{"compound": "Ru2Al3", "space_group": "I4/mmm", "system": "dissolved Li, rich limits set by the pure elements or spontaneous vacancies, ignoring other compounds", "method": "RPBE on r2SCAN geometries", "remark": "the same calculation in r2SCAN missed its lab check; this route is in doubt", "equilibrium activation energy for diffusion by the Ru vacancy mechanism, relative to its most stable site (Ru-rich limit) [eV]": 6.10, "Ru-rich equilibrium activation enthalpy of diffusion via V_Al, with its most stable site as the zero of energy [eV]": 2.63, "Al-rich equilibrium activation enthalpy of diffusion via V_Ru, with its most stable site as the zero of energy [eV]": 3.31, "equilibrium activation energy for diffusion by the Al vacancy mechanism, relative to its most stable site (Al-rich limit) [eV]": 5.44}
{"compound": "RuSi", "space_group": "Pm-3m", "system": "dissolved Li, rich limits set by the pure elements or spontaneous vacancies, ignoring other compounds", "method": "optB86b-vdW on r2SCAN geometries", "remark": "the same calculation in r2SCAN missed its lab check; this route is in doubt", "equilibrium activation energy for diffusion by the Ru vacancy mechanism, relative to its most stable site (Ru-rich limit) [eV]": 7.12, "Si-rich equilibrium activation enthalpy of diffusion via V_Ru, with its most stable site as the zero of energy [eV]": 5.32}